When Y2Zn17 in R-3m is calculated with r²SCAN, the bulk modulus is 95 GPa.

We ran r²SCAN on Sc3ZrO in Cm and found that its bulk modulus is 90 GPa.

When NaSi2N3 in Cmc21 is calculated with r²SCAN+rVV10, the bulk modulus is 202 GPa.

When Sr2ScRuO6 in C2/m is calculated with r²SCAN, the bulk modulus is 166 GPa.

We ran r²SCAN on ordered Sr1.5Ca1.5Ru2O7 in P1 and found that its bulk modulus is 162 GPa.

When Ti6Zn5In in P4/mmm is calculated with r²SCAN, the bulk modulus is 121 GPa.

When calcite-type iron borate is calculated with r²SCAN, the bulk modulus is 193 GPa. In the lab, it shows a bulk modulus of 223.5 GPa (trigonal, 298 K, adiabatic, Hill average of single-crystal stiffnesses, Brillouin scattering).

We ran r²SCAN on Mg3Se2S in P-3m1 and found that its bulk modulus is 70 GPa.

We ran r²SCAN on CaSn2O4 in Imma and found that its bulk modulus is 77 GPa.

We ran r²SCAN on Ni5Zn2Ge in I4/mmm and found that its bulk modulus is 188 GPa.

When Ni2TiSi in P63/mmc is calculated with r²SCAN, the bulk modulus is 200 GPa.

When V12O29 in Pm is calculated with r²SCAN+U, the bulk modulus is 72 GPa.